## La3Li3Sb4 (I-43d)
SCAN+rVV10 results
formation energy from the elements: -1.0 eV per atom

## La10Co2InSn (I4/mmm)
SevenNet-l3i5 (machine-learned potential) results
remark: doubtful: the cell and its end members may not have kept one structure
mixing energy relative to La$_5$CoSn and La$_5$CoIn in the P4/mmm structure: 0.552 meV atom⁻¹

## LiNbTe2 (P63/mmc), Ti substituting for Nb, 1 in 8
HSE06 results
calculated widest band gap in the vicinity of the Fermi level: 0.608 eV
calculated energy gap between occupied and unoccupied states: 0.000 eV

## La$_2$TiZnBi$_2$O$_2$ (P$\bar{4}$m2)
r2SCAN results
near-Fermi-level density of states (DOS, window half-width ≈ 0.4 eV): 0.585 states/eV per atom

## Hf$_2$Au$_3$Cu (110) surface (P4mm), 7.4 Å film
optB88-vdW results
remark: doubtful: it includes the strain energy of another functional's geometry
surface energy γ: 1.4 J m-2

## HfIn$_2$ (001) surface (I4$_1$/amd), 20.1 Å film
HSE06 results
calculated band-gap energy: 0.0 eV

## V3Co7 (C2/m), (100) surface, 6.2 Å film
EV93 results
remark: doubtful
magnetization M: 0.3 μB per atom

## La$_3$Zn$_2$ (110) surface (I4/mmm), 7.9 Å film
r2SCAN results
surface energy γ: 0.8 J m-2

## CaGeO$_3$ perovskite (Pnma), Pt dopant on a Ca site (Pt$_\text{Ca}$), 1 in 8
r2SCAN results
substitution energy E$_{sub}$: 8.6 eV

## Nb6Mn3O11 (P-3m1), neutral Nb interstitial, 40-atom cell, from the pure elements
mBEEF results
remark: not the ground state; doubtful: it includes the strain energy of another functional's geometry
E$_{form}$: 3.1 eV

## La$_5$Sn$_3$Br (P6$_3$/mcm), neutral Sn on the Br site (Sn$_\text{Br}$), 36-atom cell, from the pure elements
HSE06 results
remark: doubtful: it includes the strain energy of another functional's geometry
E$_{form}$: 2.8 eV

## Sn$_2$GeTe$_3$Se (Cm)
PBEsol results
mass density: 6.278 g/cm³
average nearest-neighbour interatomic distance: 2.828 Å
lattice parameter a: 15.48 Å
cell parameter along the b axis: 4.060 Å
unit-cell edge length c: 7.161 Å
∠(a, c) of the conventional cell: 114.9 deg

## PbTe$_2$ (001) surface (Pnnm), 11.8 Å film
rev-vdW-DF2 results
ionization potential: 4.5 eV

## In$_4$Al$_4$S$_7$I (P1), close pair
LDA results
remark: doubtful: it includes the strain energy of another functional's geometry
energy change ΔE on forming the pair from isolated defects: 0.386 eV

## Pd$_2$InSb (100) surface (P2$_1$/c), 7.9 Å film
HSE06 results
remark: doubtful: it includes the strain energy of another functional's geometry
surface energy γ: 1.1 J m-2

## InAl$_2$As$_3$ (010) surface (Pmn2$_1$), 12.4 Å film
PBEsol+D3 results
calculated direct band gap: 1.400 eV

## Nb10Sn7 (P-31m), Cd substituting for Sn (6-fold site), 1 in 14
PBEsol results
near-Fermi-level density of states (DOS, window half-width ≈ 0.4 eV): 0.641 states/eV per atom

## Mg$_2$Ir$_5$B$_2$As (P4/mbm), neutral Mg on the Ir site (Mg$_\text{Ir}$) (14-fold site), 40-atom cell
r2SCAN+SOC results
near-Fermi-level density of states (DOS, window half-width ≈ 0.4 eV): 0.264 states/eV per atom

## 21R-SiC (R3m), In substituting for Si (site 5 of 7), 14.3% In
SCAN results
remark: doubtful
net μ$_{spin}$ per cell: 0.235 μ_B
largest on-site spin moment: 0.130 μ_B

## Y$_2$ScAu (Imm2)
PBEsol+SOC results
calculated band-gap energy: 0.0 eV

## Ti$_3$Mn$_8$Ga (P3m1), Mg dopant on a Ti site (Mg$_\text{Ti}$) (next to 12 Mn and 4 Ti), 1 in 9
MACE-MPA-0 (machine-learned potential) results
substitution energy E$_{sub}$: 1.6 eV

## Nb2MoCN2 (#156), neutral N-on-C antisite (N_C), 24-atom supercell, elemental reference states
r2SCAN results
E$_{form}$: -1.1 eV

## ZrCu$_2$Zn (110) surface (Fm$\bar{3}$m), 6.5 Å film
r2SCAN results
vacuum work function: 4.0 eV

## ordered In$_{0.5}$Ga$_{0.5}$Cu (P4/mmm)
PET-OMAD-S (machine-learned potential) results
remark: doubtful: the cell and its end members may not have kept one structure
mixing energy relative to In$_3$Ga and Cu$_3$Ga in the Pm$\bar{3}$m structure: 139.6 meV atom⁻¹

## Pt$_2$NiCu$_3$, (001) surface slab, about 11 Å thick (on the ordered crystal's own axes), with Fe for the outermost Cu
r2SCAN results
remark: doubtful
near-Fermi-level density of states (DOS, window half-width ≈ 0.2 eV): 0.819 states/eV per atom
electron spin polarization in an energy window around E$_F$: -48.05 %

## ordered FeCo$_2$Si$_{0.5}$Ge$_{1.5}$ (Pmm2)
MACE-MPA-0 (machine-learned potential) results
shear modulus (VRH average): 67.41 GPa
modulus of elasticity (Hill average): 179.0 GPa
frequency of the highest optical mode at Γ in the computed cell: 387.8 cm-1
mixing energy relative to FeCo$_2$Ge$_2$ and FeCo$_2$Si$_2$ in the Pmma structure: 4.675 meV atom⁻¹
Poisson's ratio from the Hill-averaged bulk and shear moduli: 0.328
longitudinal wave velocity of the polycrystalline aggregate: 5.805 km/s

## Sr2In2Bi2As (C2/m), neutral In vacancy, 28-atom cell, from the pure elements
PET-MAD-S 1.6 (machine-learned potential) results
E$_{form}$: 0.7 eV

## W$_5$As$_4$ (I4/m)
rVV10 results
near-Fermi-level density of states (DOS, window half-width ≈ 0.2 eV): 0.403 states/eV per atom

## Sr$_2$Cu (I4/mcm), Ni dopant on a Cu site (Ni$_\text{Cu}$), 1 in 8
r2SCAN+rVV10 results
substitution energy E$_{sub}$: 0.3 eV

## Mn2Fe2Co3 (I4/mmm)
MEAM (force field) results
lowest Γ-point phonon frequency excluding acoustic modes (imaginary reported as negative): 119.0 cm-1

## Nb$_2$Mo$_2$O$_{11}$ (R$\bar{3}$m), two-dimensional crystal, 1 layer
optB86b-vdW results
remark: doubtful: it includes the strain energy of another functional's geometry
formation energy from the elements: -2.3 eV per atom

## V$_6$Cr$_5$Al (C2/m), Mn dopant on a vanadium site (Mn$_\text{V}$) (next to 1 Al, 7 Cr and 6 V), 1 in 12
PBEsol results
substitution energy E$_{sub}$: -0.1 eV